Calculated properties

* PbCd6HgSe8 [Pm], +0.5% biaxial strain in the (001) plane: LDA theoretical smallest direct gap 0.865 eV
* MgAl$_2$H$_8$, two-dimensional structure: HSEsol theoretical smallest direct gap 5.919 eV
* PbSnP$_2$ [P3m1, No. 156]: GW (G₀W₀@PBE) theoretical smallest direct gap 1.328 eV
* ZrOS [P213]: GLLB-SC theoretical smallest direct gap 4.983 eV
* cubic CaTiO3 [Pm-3m]: GW (G₀W₀@LDA) theoretical smallest direct gap 3.888 eV [experiment: CaTiO3 (orthorhombic perovskite, Pnma): smallest direct gap 3.5 eV (Gamma-Gamma, approximate)]
* ordered GaSb$_{0.75}$As$_{0.25}$ [Cm, No. 8], +1% biaxial strain parallel to (001): TASK (remark: doubtful: the gap is so narrow that the bands may be crossed or inverted) theoretical smallest direct gap 0.019 eV [experiment: unstrained GaSb0.75As0.25 (alloy, F-43m): band gap 0.68 eV (polycrystal, 300 K, optical)]
* LiAuO [Fddd], -0.75% uniaxial strain along [100]: HSE06@PBE theoretical smallest direct gap 1.408 eV
* CuTe$_2$Cl [P2$_1$/c, No. 14]: LDA theoretical smallest direct gap 0.716 eV